Computed values

We ran r2SCAN on Rh2Si (Fm-3m) and found that its computed E_gap is 0.00 eV.
When KIrAs (P4/nmm) is calculated with r²SCAN+rVV10, the enthalpy of formation is -0.43 eV atom⁻¹.